First-principles data

With r²SCAN+rVV10, we obtain for TaPI in P3m1 (remark: doubtful) a density of electronic states g(E) within roughly 0.4 eV on either side of the Fermi level of 0.487 states/eV per atom.
Calculations on I1 In4 N1 in P3m1 with rev-vdW-DF2 yield a density of electronic states g(E) within roughly 0.4 eV on either side of the Fermi level of 0.368 states/eV per atom.